crystal & symmetry & case & theory & mean NN distance [Å] & film thickness (nucleus to nucleus) [Å] & shortest interatomic distance [Å] \\
\hline
In₂CuAgTe₄ & #121 & (1 0 0) face, 9.5 Å thick & DFT-HSE06 & 2.651 & 10.11 & 2.567 \\